Calculated properties

orthorhombic Zn₂CuCa (space group No. 63) | r2SCAN | occupation n_3d per Cu atom: 9.8 | DOS-weighted average of E − EF over occupied Cu 3d states: -3.35 eV | occupation n_3d per Zn atom: 10 | DOS-weighted average of E − EF over occupied Zn 3d states: -7.37 eV
Cs2Ac2PaS6 (space group C2/m) | r2SCAN+rVV10 | E_form: -2.10 eV per atom
hexagonal MnTi₆As₂ (space group No. 189) | r2SCAN | occupation n_3d per Ti atom: 3.0 | DOS-weighted average of E − EF over occupied Ti 3d states: -1.56 eV | occupation n_3d per Mn atom: 5.9 | DOS-weighted average of E − EF over occupied Mn 3d states: -2.22 eV | occupation n_4s per As atom: 1.6 | DOS-weighted average of E − EF over occupied As 4s states: -11.96 eV
Hf2Co2Cu (space group Immm) | r2SCAN | single-crystal elastic constant C11: 224 GPa | single-crystal elastic constant C12: 130 GPa | single-crystal elastic constant C13: 125 GPa | single-crystal elastic constant C22: 246 GPa | single-crystal elastic constant C23: 111 GPa | single-crystal elastic constant C33: 258 GPa